Simulation summary

[modified Tersoff (force field)] open-framework Si (Si24) (space group Cmcm), +1.6% uniaxial strain along [001], other dimensions held: elastic strain energy = 2.619 meV per atom, σ_uniaxial (tensile > 0) = 2.380 GPa
[AM05] Au2In2S3Te (space group C2) (remark: doubtful): hole effective mass (harmonic mean over directions) = 0.936 mₑ
[r2SCAN] Y2C3N6 (space group C2/m): calculated lowest direct band-gap energy E_dir = 2.968 eV
[PET-OMat-S+D3(BJ) (machine-learned potential)] RbGeBiI6 (space group P312): average volume per atom = 45.0 Å³/atom
[r2SCAN] trigonal SnCdPbSe3 (space group P3m1): average volume per atom = 26.5 Å³/atom
[HSE06+BSE] monoclinic Sn2SeSO10 (space group C2), at 4.5 GPa: ground-state direct-exciton binding energy = 0.890 eV, refractive index at 589 nm including excitonic effects = 1.827
[r2SCAN] orthorhombic NiZr3Ge2Si2 (space group Pmm2), at 15 GPa: a-axis length = 3.731 Å, cell length b = 6.854 Å, unit-cell parameter c = 4.871 Å, ρ = 7.117 g/cm3, mean nearest-neighbor separation = 2.494 Å, minimum distance from Ni to its nearest neighbors = 2.348 Å
[r2SCAN] orthorhombic CuAu3 (space group Pmmn), -0.8% biaxial strain in the (001) plane: density of electronic states g(E) within roughly 0.2 eV on either side of the Fermi level = 0.283 states/eV per atom, elastic strain energy = 1.144 meV per atom, mean in-plane stress σ∥ (positive = tensile) = -1.450 GPa
[PBEsol+D3] trigonal MgAs2O6 (space group P-31m): second-order elastic constant C33 = 173.1 GPa, second-order elastic constant C44 = 61.93 GPa, polycrystalline Poisson's ratio ν (Hill average) = 0.254, polycrystalline longitudinal elastic wave velocity vl = 7.170 km s⁻¹, transverse elastic wave velocity in the polycrystal = 4.115 km s⁻¹, ΘD (elastic) = 628.5 K
[PET-OMat-S (machine-learned potential)] monoclinic AlMo4Ti (space group C2/m): bulk modulus K = 185 GPa
[r2SCAN] orthorhombic PtCo5TaTi (space group Pmm2): bulk modulus K = 258 GPa
[PBEsol] Pb3STe2 (space group Immm), -1.5% biaxial strain in the (010) plane: elastic strain energy = 6.446 meV per atom, mean in-plane stress σ∥ (positive = tensile) = -2.300 GPa